DFT results

monoclinic Sc2CrF8 (space group C2/m) by r2SCAN+U → TCW 0.018 K
orthorhombic Hf2TaCo2 (space group Immm) by r²SCAN → formation energy from the elements -0.2 eV atom⁻¹
monoclinic In(O2)F4 (space group C2/m) by r2SCAN+rVV10 → volume per atom 12 Å³ per atom
Li2MgSnBr6 (space group R3) by r2SCAN with spin–orbit coupling → spin-orbit-induced spin splitting in the valence band 55 meV, spin splitting of the conduction band 11 meV, k-linear conduction-band spin-splitting coefficient 0.13 eV Å